Computed values

SiGe:Cd (F-43m, N_Cd = 7.3×10²⁰ cm⁻³, 3.12% of Ge sites), ordered alloy host at its undoped r2SCAN lattice constants, with a periodic neutral impurity array | r2SCAN (remark: not checked against measurements) | change in the Fermi level's distance below the VBM on including SOC (rigid bands of the undoped host holding as many holes): 0.056 eV
bare Ge(100), with buckled dimers (p(2×2)), reacted Sn(NMe2)4 (split into C6H18N3Sn (on Ge) and C2H6N (on Ge)), coverage 0.78 per nm² | r2SCAN on r2SCAN+rVV10 geometries (remark: other products may be lower) | E_vac(with adsorbate) − E_vac(without adsorbate): -0.89 eV